Simulation summary

According to DD-PBE0 on HSE06 geometries, Os on Ti's site in rutile TiO2 (P42/mnm) (charge +3, spin 1/2, about D2h symmetry, nucleus: Ti with 6 O at 1.85 to 2.07 Å, 3.07 Å from the atom with the most spin, mean of 2 alike) (remark: hardly checked against measurements for such a metal) has an A_iso(⁴⁷Ti) of -12.7 MHz and a ⁴⁷Ti anisotropic hyperfine coupling b (A∥ = a + 2b) of -1.69 MHz.
At the HSE level, the Ti-vacancy pair (Ti(Hf)–V(O)) in ferroelectric orthorhombic HfO2 (charge -1, spin 1/2, on the O site with 4 Hf at a mean 2.18 Å, about C1 symmetry, nucleus: Ti with 6 O at 1.99 to 2.56 Å, part of the defect and with the most spin) (remark: transition-metal guests' couplings missed their lab check; much of the isotropic part may be the PAW potential's error; the electron may be partly the host's own; the orbital term is left out, and may be large) shows an A_iso(⁴⁷Ti) of 38.3 MHz.